crystal	symmetry	system	functional	remark	result
m-HfO$_{2}$	-	strontium-zirconium pair (SrHf–ZrHf), charge -1, spin 1/2, about C1 symmetry, nucleus: Hf with 7 O at 2.04 to 2.21 Å, 3.09 Å from the atom with the most spin	DD-PBE0 on HSE06 geometries	-	net spin on the atom (in its Voronoi cell) -0.004 electrons
diamond cubic Si	Fd-3m	Au on Si's site next to Ge on Si's site, charge 0, spin 3/2, about C3v symmetry, nucleus: Si with 4 Si at 2.36 Å, 5.94 Å from the atom with the most spin, mean of 6 alike	r2SCAN on HSE06 geometries	the ground state is unsure	net spin on the atom (in its Voronoi cell) 0.035 electrons
wurtzite GaN	P63mc	Fe on Ga's site next to P on N's site, charge 0, spin 5/2, about C3v symmetry, nucleus: Fe with 3 N at 1.95 Å and 1 P at 2.25 Å, part of the defect and with the most spin	r2SCAN on HSE06 geometries	-	net spin on the atom (in its Voronoi cell) 3.860 electrons
HfZrO$_{4}$	Pc	scandium-yttrium pair (ScHf–YZr), polar orthorhombic phase, Hf and Zr in alternate (001) planes, charge -1, spin 1/2, about C1 symmetry, nucleus: Hf with 7 O at 2.03 to 2.26 Å, 4.55 Å from the atom with the most spin	DFT-HSE06	this charge is never the stable one	net spin on the atom (in its Voronoi cell) 0.002 electrons; net p spin on the atom (in its PAW sphere) 0.001 electrons
θ-Al$_{2}$O$_{3}$	-	hafnium-silicon pair (HfAl–SiAl), charge +1, spin 1/2, on the Al site with 4 O at a mean 1.77 Å and the Al site with 6 O at a mean 1.93 Å, about Cs symmetry, nucleus: Hf with 6 O at 2.03 to 2.25 Å, part of the defect and with the most spin	r2SCAN on HSE06 geometries	this charge is never the stable one	net spin on the atom (in its Voronoi cell) 0.418 electrons
4H-SiC	P6$_{3}$mc	scandium dopant on a silicon site (ScSi), 4H polytype, charge 0, spin 1/2, on the quasi-cubic site of Si, about Cs symmetry, nucleus: C with 3 Si at 1.83 to 1.84 Å and 1 Sc at 2.11 Å, 3.57 Å from the atom with the most spin, mean of 2 alike	r2SCAN on HSE06 geometries	-	net spin on the atom (in its Voronoi cell) 0.044 electrons
hexagonal La2O3	P-3m1	Y on La's site next to a vacancy of O, charge +1, spin 1/2, on the O site with 6 La at a mean 2.73 Å, about Cs symmetry, nucleus: La with 6 O at 2.30 to 2.70 Å, 4.11 Å from the atom with the most spin	r2SCAN on HSE06 geometries	-	net spin on the atom (in its Voronoi cell) 0.117 electrons
cubic Y$_{2}$O$_{3}$	-	oxygen-oxygen pair (O$_{i}$–O$_{i}$), charge -1, spin 1/2, about C1 symmetry, nucleus: Y with 7 O at 2.26 to 2.36 Å, 2.26 Å from the atom with the most spin	DFT-HSE06	this charge is never the stable one	net spin on the atom (in its Voronoi cell) -0.009 electrons; net s spin on the atom (in its PAW sphere) -0.002 electrons; net p spin on the atom (in its PAW sphere) -0.004 electrons; net d spin on the atom (in its PAW sphere) -0.010 electrons; net f spin on the atom (in its PAW sphere) 0.001 electrons
cassiterite (SnO$_{2}$)	-	aluminum-antimony pair (AlSn–SbSn), charge +1, spin 1/2, about C1 symmetry, nucleus: Sn with 6 O at 2.06 to 2.11 Å, 3.67 Å from the atom with the most spin	DD-PBE0 on HSE06 geometries	-	net spin on the atom (in its Voronoi cell) -0.001 electrons
zinc-blende InP	F-43m	Pt on In's site, charge +1, spin 1, about Cs symmetry, nucleus: P with 1 Pt at 2.32 Å and 3 In at 2.61 to 2.64 Å, 2.32 Å from the atom with the most spin	PBEsol on HSE06 geometries	the ground state is unsure	net spin on the atom (in its Voronoi cell) 0.102 electrons
baddeleyite (ZrO$_{2}$)	-	germanium-strontium pair (GeZr–SrZr), charge -1, spin 1/2, about C1 symmetry, nucleus: Zr with 7 O at 2.07 to 2.21 Å, 2.16 Å from the atom with the most spin	PBEsol on HSE06 geometries	this charge is never the stable one	net spin on the atom (in its Voronoi cell) -0.004 electrons